Formula	Symmetry	Functional	Shear modulus [GPa]	Young's modulus [GPa]
LiSr2Mg2GaN4	P21/m, no. 11	r2SCAN	74	179
Pt19Ag6Au5B4	Cm, no. 8	r2SCAN	37	104
Cs4Rb10Si4Te3F24	R-3m	r2SCAN	7	17
Cr4O5F2	P1, no. 1	r2SCAN+U+rVV10	51	131
Sr3Al2F12	Ia-3d	r2SCAN	26	67
LuCo2Si2	I4/mmm, no. 139	r2SCAN	111	272
Co3Ir2Pt	P3m1, no. 156	r2SCAN	117	306
Mn3Fe2Ge3	P63/mcm, no. 193	r2SCAN	49	127
Rh5Cd2SiB2	Pmc21	r2SCAN	68	182
Ti4As3	I-43d	r2SCAN	77	196
Ti2OsO6	P42/mnm, no. 136	r2SCAN	102	269
LaSn	Cmcm, no. 63	r2SCAN	33	84